glassy silicon boron oxynitride (B/(Si+B) = 0.29, N/(N+O) = 0.3) by r²SCAN (remark: a learned potential made the glass) => εs 4.66
glassy Sn0.71Al0.29O1.855 by r²SCAN (remark: a learned potential made the glass) => εs 13.4